First-principles data

formula  symmetry  system  method  calculated band gap [eV]
La3Rh4Ge4  Immm  -1.5% biaxial strain in the (001) plane  r²SCAN  0.00
Cs₂LiVI₆  P3̄m1, #164  -  optB86b-vdW  0.00